Simulation summary

1. NbAl3 (space group I4/mmm), D022 structure, in tension along [110], other stresses relaxed: r²SCAN stored elastic energy at 1% elongation 1.6 meV per atom, stored elastic energy at 2.5% elongation 9.2 meV per atom, stored elastic energy at 5% elongation 34.2 meV per atom, stored elastic energy at 7.5% elongation 71.5 meV per atom, stored elastic energy at 10% elongation 118.2 meV per atom, stored elastic energy at 12.5% elongation 171.9 meV per atom
2. homogeneous gas reaction TaBr5 + SiH3 → TaBr4 + SiH3Br (abstraction route): PW6B95-D3(BJ)//ωB97X-D3(BJ) (remark: the same calculation in ωB97M-V missed its lab check on transition metals' reaction enthalpies; strong spin-orbit coupling is left out) enthalpy of reaction at 298 K -109.9 kJ/mol
3. Si–O bond cleavage by HF in the low-k organosilicate cluster model Si(CH3)3-OSiH3 in aqueous solution, 3 further explicit waters, etchant at 1 mol/L, associative path: LC-ωPBE-D3(BJ)/SMD//B3LYP-D4 (remark: this method missed its lab check) activation free energy at 25 °C (largest rise from the reactants or any earlier minimum) 111.0 kJ/mol, log10 of the per-bond transition state theory rate in s⁻¹ at 25 °C in 1 M etchant -6.7
4. Ag (space group Fm-3m), cleavage on the (111) plane, cut between atomic planes 2.37 Å apart: r²SCAN dangling-bond density of the as-cut surface 41.1 per nm², longitudinal modulus along the plane normal 158 GPa
5. a-Si3N4 surface bearing 4.3 NH2 groups and 4.3 NH groups per nm², reaction [CH3O3S]* + Ru(tmm)(CO)3 → [CH3O3S]Ru(tmm)(CO)2* + CO (Ru(tmm)(CO)3 = tricarbonyl(trimethylenemethane)ruthenium) at a full inhibitor layer of methanesulfonic acid (bound by MeSO3H + NH2* → CH3SO3* + NH3; 3.4 per nm²), less one molecule per cell,, 1.16 nm² cell, gas at 10 Pa: transition-state theory on optB88-vdW//r2SCAN+rVV10 (remark: not checked against measurements; an unconfirmed saddle; its edge-sharing tetrahedra may be unusually reactive; one patch of a glass that a learned potential made; the slab has a lower form; with estimated vibrations) Arrhenius activation energy referenced to the adsorbed state at 250 °C 1.86 eV, log10 of the first-order rate constant for reaction of the adsorbed species, in s⁻¹, at 250 °C -4.4, log10 of the backward rate constant (s⁻¹) at 250 °C 8.1, log10 of the fraction of impinging molecules that react at 250 °C -15.0
6. gaseous GeHCl, name: chlorogermylene: ωB97M-V without VV10//ωB97X-D3(BJ) magnitude of the dipole moment 1.96 D
7. unsupported (011) nanosheet comprising 8 cationic layers of orthorhombic Pca21-Hf0.5Zr0.5O2, polar axis c, Hf and Zr in alternate planes, with 1 × (O²⁻ added on the positive face and O²⁻ taken off on the negative face) per 37 Å² cell: r2SCAN+rVV10 (remark: not checked against measurements; it may have no barrier to the lower form; only metastable) out-of-plane distance between metal-ion layers 7 and 8, numbered from the positively poled face 1.692 angstrom
8. magnesium oxide (MgO) (space group Fm-3m), point defect B_Mg, charge -1, atom: O with 1 B at 1.36 Å and 5 Mg at 2.20 to 2.23 Å, 1.4 Å from the defect: r2SCAN ΔSCF (remark: such values missed their lab check) O 1s core-level binding energy shift from the defect-free crystal 1.82 eV, initial-state O 1s binding-energy shift with respect to the pristine crystal 1.89 eV, final-state term of the O 1s CLS (referenced to the defect-free bulk) -0.07 eV